First-principles data

IrBa2O4 (I4/mmm) / MN15-L / N(E) within ~0.2 eV of E_F: 0.498 states/eV per atom
CuMg2 (Fm-3m), using the Mg2Ni cell parameters / rVV10 / N(E) within ~0.2 eV of E_F: 0.451 states/eV per atom / mean magnitude of the group velocity on the Fermi surface: 9.637 10⁵ m/s
Al3In3As4P2 (Cm), at a pressure of 1 GPa / DFT (r2SCAN) / longest center-to-vertex distance in the In coordination polyhedron: 2.662 angstrom / change in cell volume: -1.377 %
Ta2GaAlO8 (Cm) / DFT (r2SCAN) / volume per atom: 12.2 Å3/atom
SnZn5Se4Te2 (Pmm2) / DFT (r2SCAN) / N(E) within ~0.4 eV of E_F: 0.260 states/eV per atom
Ag2PtF6 (P-3m1) / PET-MAD-S 1.6 (machine-learned potential) (remark: doubtful: the cell is unstable against strain in DFT) / elastic constant C44: 5.55 GPa / ν (Hill average): 0.405 / polycrystalline longitudinal sound velocity: 3.192 km/s / polycrystalline transverse sound velocity: 1.274 km/s / Debye temperature from elastic constants: 183.4 K
CsCl-type CoSi (Pm-3m), uniaxial strain ∥ [111]: +0.5% / DFT (r2SCAN) / magnetic moment per atom: 0.46 μB/atom
Al3Ag2Sr (P6/mmm) / RPA@r2SCAN / formation energy: -0.27 eV/atom
V3TaHf2C4 (P-3m1) / hybrid DFT (HSE06) / formation energy: -0.56 eV/atom
Ba2GaTaO6 (Fm-3m) / DFT (r2SCAN) / volume per atom: 13.1 Å3/atom
C4H7BrINTe2 (Cc) / DFT (r2SCAN) / directionally averaged hole effective mass (harmonic mean): 2.197 m0
KHI2 (R-3m) / BEEF-vdW / frequency of the lowest Γ-point optical mode (negative values denote imaginary frequencies): 37.96 1/cm